DFT results

| Compound | Case | Functional | Remark | Result |
|---|---|---|---|---|
| methylated a-SiO2 representing SiOCH, with surface densities of 2.8 nm⁻² for Si-CH3 and 1.4 nm⁻² for OH | reaction O-H* + TaCl5 → O-TaCl4* + HCl, 10 Pa gas pressure, 1.45 nm² cell | transition-state theory on r2SCAN+rVV10 | this method missed its lab check on sticking probabilities; one patch of a glass that a learned potential made; the slab may have a lower form | log10 of the site-normalized net reaction rate in s⁻¹ at 150 °C, with competing channels neglected 3.6; log10 of the site-normalized net reaction rate in s⁻¹ at 250 °C, with competing channels neglected 2.8; log10 of the site-normalized net reaction rate in s⁻¹ at 350 °C, with competing channels neglected 2.2; log10 of the site-normalized net reaction rate in s⁻¹ at 450 °C, with competing channels neglected 1.8 |
| a-Si3N4 surface bearing 4.3 NH2 groups and 4.3 NH groups per nm² | reaction N-H* + SiMe3(NEt2) → N-SiMe3* + HNEt2 (SiMe3(NEt2) = (diethylamino)trimethylsilane), 10 Pa gas pressure, 1.16 nm² cell | transition-state theory on r2SCAN+rVV10 | this method missed its lab check on sticking probabilities; its edge-sharing tetrahedra may be unusually reactive; one patch of a glass that a learned potential made; the slab has a lower form | log10 of the site-normalized net reaction rate in s⁻¹ at 150 °C, with competing channels neglected -12.6; log10 of the site-normalized net reaction rate in s⁻¹ at 250 °C, with competing channels neglected -10.8; log10 of the site-normalized net reaction rate in s⁻¹ at 350 °C, with competing channels neglected -9.6; log10 of the site-normalized net reaction rate in s⁻¹ at 450 °C, with competing channels neglected -8.7 |
| pristine W(110) | reaction SiH3(NSi2H6) → SiH2(NSi2H6)* + H* at a full inhibitor layer of (dimethylamino)trimethylsilane (bound by SiMe3(NMe2) → SiC5H14N* + ½ H2; 2.0 per nm²), less one molecule per cell,, 10 Pa gas pressure, 1.48 nm² cell | transition-state theory on rev-vdW-DF2//r2SCAN+rVV10 | not checked against measurements; assumes that the H is carried off; with estimated vibrations | log10 of the site-normalized net reaction rate in s⁻¹ at 150 °C, with competing channels neglected 4.4; log10 of the site-normalized net reaction rate in s⁻¹ at 250 °C, with competing channels neglected 4.3; log10 of the site-normalized net reaction rate in s⁻¹ at 350 °C, with competing channels neglected 4.3 |
| amorphous Al2O3 with 7.2 OH per nm² | reaction O-H* + hexyne → O-(hexyne·H)* (hexyne = 3-hexyne), 1.11 nm² cell, gas at 10 Pa | transition-state theory on HSE06-D3(BJ)//r2SCAN+rVV10 | r2SCAN+rVV10 missed its lab check on sticking probabilities; a lower path may exist; includes a surface proton's move; one patch of a glass that a learned potential made; the product can fall back, so it assumes a further step that takes 1 s; the slab has a lower form | log10 of the site-normalized net reaction rate in s⁻¹ at 150 °C, with competing channels neglected -13.6; log10 of the site-normalized net reaction rate in s⁻¹ at 250 °C, with competing channels neglected -11.3; log10 of the site-normalized net reaction rate in s⁻¹ at 350 °C, with competing channels neglected -10.2; log10 of the site-normalized net reaction rate in s⁻¹ at 450 °C, with competing channels neglected -10.7 |
| amorphous MoO3 with 4.1 OH/nm² (model of the native oxide on Mo) | reaction C6H11O* + H* → C6H12O at a full inhibitor layer of 3-hexyne (bound by hexyne + H* → C6H11*; 2.7 per nm²), 1.46 nm² supercell | transition-state theory on r2SCAN+rVV10 | this method missed its lab check on layers' densities and losses; one patch of a glass that a learned potential made; the loss may only thin the layer; the reference surface relaxed to a lower form | log10 of the site-normalized net reaction rate in s⁻¹ at 150 °C, with competing channels neglected -12.3; log10 of the site-normalized net reaction rate in s⁻¹ at 250 °C, with competing channels neglected -6.3; log10 of the site-normalized net reaction rate in s⁻¹ at 350 °C, with competing channels neglected -2.3; log10 of the site-normalized net reaction rate in s⁻¹ at 450 °C, with competing channels neglected 0.6 |
| OH-terminated amorphous HfO2 (6.7 OH nm⁻²) | reaction O-H* + HfCp(NMe2)3 → O-Hf(C5H5)(NMe2)2* + HNMe2 (HfCp(NMe2)3 = (cyclopentadienyl)tris(dimethylamido)hafnium) at a full inhibitor layer of butylamine (bound by BuNH2 + OH* → C4H10N* + H2O; 4.2 per nm²), less one molecule per cell,, 10 Pa gas pressure, 1.19 nm² cell | transition-state theory on HSE06-D3(BJ)//r2SCAN+rVV10 | not checked against measurements; a surface atom is drawn up, over an unknown barrier; from a constrained structure, not a true saddle; one patch of a glass that a learned potential made; the separated products may be too high; the top may be a constrained point on the way into the layer; with estimated vibrations | log10 of the site-normalized net reaction rate in s⁻¹ at 150 °C, with competing channels neglected -15.2; log10 of the site-normalized net reaction rate in s⁻¹ at 250 °C, with competing channels neglected -13.7; log10 of the site-normalized net reaction rate in s⁻¹ at 350 °C, with competing channels neglected -12.6 |
| bare Ru(0001) | reaction C5HF6O2* + H2O → Hhfac + OH* at a full inhibitor layer of hexafluoroacetylacetone (enol) (bound by Hhfac → C5HO2F6* + ½ H2; 2.5 per nm²), 1.57 nm² cell, gas at 10 Pa | transition-state theory on rev-vdW-DF2//r2SCAN+rVV10 | r2SCAN+rVV10 missed its lab check on layers' densities and losses; includes a rearrangement of the surface; the loss may only thin the layer | log10 of the site-normalized net reaction rate in s⁻¹ at 150 °C, with competing channels neglected -3.2; log10 of the site-normalized net reaction rate in s⁻¹ at 250 °C, with competing channels neglected -1.2; log10 of the site-normalized net reaction rate in s⁻¹ at 350 °C, with competing channels neglected -0.6; log10 of the site-normalized net reaction rate in s⁻¹ at 450 °C, with competing channels neglected -0.5 |
| bare Cu(111) | reaction HfCp(NMe2)3 → C11H22HfN3* + H* (by C-H scission; HfCp(NMe2)3 = (cyclopentadienyl)tris(dimethylamido)hafnium), 0.88 nm² cell, gas at 10 Pa | transition-state theory on optB88-vdW//r2SCAN+rVV10 | r2SCAN+rVV10 missed its lab check on sticking probabilities; assumes that the H is carried off; crowded by its periodic images | log10 of the site-normalized net reaction rate in s⁻¹ at 150 °C, with competing channels neglected 4.0; log10 of the site-normalized net reaction rate in s⁻¹ at 250 °C, with competing channels neglected 3.3; log10 of the site-normalized net reaction rate in s⁻¹ at 350 °C, with competing channels neglected 2.5; log10 of the site-normalized net reaction rate in s⁻¹ at 450 °C, with competing channels neglected 1.8 |